Computed values

Compound	Method	Remark	E_c − E_F at the interface [eV]	E_F − E_v at the interface [eV]
Fm-3m Ag (111)/Fd-3m Ca₂Ta₂O₇ (110) interface	r2SCAN+rVV10 with HSE06 band edges	this method failed a lab check: a barrier's change between two metals on one substrate	1.64	2.07